tetragonal Cu2AgZn (space group P4mm) by r²SCAN+SOC → DOS near EF (about ±0.2 eV) 0.282 states/eV per atom, Fermi-surface average of vF 10.99 10⁵ m/s
cubic RbKNaAs (space group F-43m) by PBEsol → volume 29.5 Å^3/atom